Simulation summary

The (11-20) surface of BaNi2Si (space group P63/mmc) (10.0 Å film) was studied in r²SCAN, where its surface energy equals 1.0 J m-2.

An atomically thin sheet of Ge1 Mg1 O3 (space group P2₁/m) (2 layers) was studied in r2SCAN+D3(BJ), where its conduction band minimum below the vacuum level equals 4.3 eV.

Within HSE, the (100) surface plane of C4 Ni1 Sc3 (space group Immm) (3.4 Å film) is found to have a N(E) within ~0.2 eV of EF of 0.298 states/eV per atom.

Neutral Zr(Si) (next to 6 Sc and 3 Zr) in Sc1 Si1 Zr1 (space group P6̄2m) (27-atom cell, from the pure elements) was studied in LDA (remark: doubtful: it includes the strain energy of another functional's geometry), where its formation energy equals 2.8 eV.

2H-WTe₂ (space group P6₃/mmc) was studied in r2SCAN+rVV10, where its mean atomic volume equals 26 Å³/atom.

Within GGA-PBEsol, the (100) surface of YRh3P (space group I4mm) (3.9 Å film) is found to have a N(E) within ~0.2 eV of EF of 0.595 states/eV per atom.

Within HSE, the (112̄0) surface plane of Cd1 S2 Te3 Zn4 (space group R3m) (4.2 Å film) is found to have a conduction band minimum below the vacuum level of 2.9 eV.

The (100) surface plane of ordered InP₀.₅Sb₀.₅ (space group Ima2) (10.9 Å film) was studied in GGA-PBEsol, where its computed band gap equals 0.6 eV.

Within r2SCAN0, Si11 Sn1 (space group C222) is found to have a computed maximum bandgap in the neighbourhood of the Fermi energy of 1.811 eV and a computed energy gap between occupied and unoccupied states of 1.811 eV.

Within r²SCAN, As substituting for Se (site 1 of 5) in a sheet of NbW4S5Se5 (1 in 10) (remark: doubtful) is found to have a vacuum work function of 5.6 eV.

The (001) surface plane of In4 Pd1 (space group P4/nbm) (11.6 Å film) was studied in r²SCAN, where its N(E) within ~0.2 eV of EF equals 0.350 states/eV per atom.

Within WC, the (010) surface plane of Co1 Ge1 Zr1 (space group Pnma) (3.9 Å film) is found to have a vacuum work function of 4.1 eV.

Within PET-OMAD-S+D3(BJ) (machine-learned potential), In3AlP3As (space group Amm2) is found to have a mean atomic volume of 24 Å³/atom.

Neutral V(Sn) in ordered Sn₀.₁₂₅Si₀.₃₇₅Ge₀.₅ (space group Fmm2) (32-atom cell) was studied in LDA, where its computed energy gap between occupied and unoccupied states equals 0.000 eV.

Neutral V(Ag) in Ag1 Al4 Ti3 (space group P2/m) (32-atom cell) was studied in LDA, where its N(E) within ~0.4 eV of EF equals 0.769 states/eV per atom.

The (112̄0) surface plane of Ba1 O6 Pt1 Ru1 (space group P312) (10.5 Å film) was studied in GGA-PBEsol, where its ionization potential equals 5.5 eV.

Fe1 Sc5 Zn4 (space group P4/mmm) was studied in GGA-PBEsol, where its compression modulus equals 91 GPa.

Within GGA-PBEsol, Ta substituting for Hf (15-fold site) in Hf5AlSn2 (space group C2/c) (1 in 20) is found to have a N(E) within ~0.4 eV of EF of 0.798 states/eV per atom.

Neutral V(Ca) in ordered CaMg₀.₅Zn₁.₅ (space group P6₃/mmc) (36-atom cell, from the pure elements) was studied in HSE (remark: doubtful: it includes the strain energy of another functional's geometry), where its formation energy equals 1.3 eV.

Se(Te) (3-fold site) in Sb4 Te3 (space group R3̄m) (16.7% Se) was studied in r²SCAN, where its a-axis length equals 4.287 Å, its cell length c equals 43.06 Å, its mean distance between the dopant and its 3 nearest neighbours equals 2.853 Å and its relative change in volume per atom equals -2.112 %.

A (110)-oriented film of ordered Hg₀.₅Zn₀.₅S (about 8 Å thick (on the ordered crystal's own axes)) was studied in N12-SX, where its computed band gap equals 2.5 eV.

C(O) (site 3 of 4) in Nb1 O5 V1 (space group Pnma) (1 in 20) was studied in GGA-PBEsol, where its total spin magnetic moment of the cell equals 2 μB and its maximum site-projected spin moment equals 0.799 μB.

The (112̄0) surface plane of Au1 Ba2 P1 (space group R3m) (11.4 Å film) was studied in LDA, where its ionization potential equals 3.1 eV.

The (311) surface plane of alpha-Cr (4.7 Å film) was studied in PET-OMat-S (machine-learned potential), where its surface energy equals 3.4 J m-2. In experiments on Cr (bcc, Im-3m), the mean surface energy is 2.2 J/m².